Calculated properties

[HSE06 on r²SCAN geometries] amorphous InGaZnO4 (cooled at 270 K/ps), O atom (bonded to 1 In, 1 Ga and 2 Zn; to 1 In, 1 Ga and 1 Zn without the defect; 2.94 Å from the defect) at interstitial H (charge -1; as H on metal; nearest metals Ga at 1.6 Å, Ga at 2.2 Å, In at 2.2 Å, Ga at 2.8 Å and Zn at 3.0 Å) (remark: such values missed their lab check; a learned potential made the glass; usually not the lowest form at this charge): ¹⁷O NMR quadrupolar coupling parameter C_Q = 3.93 MHz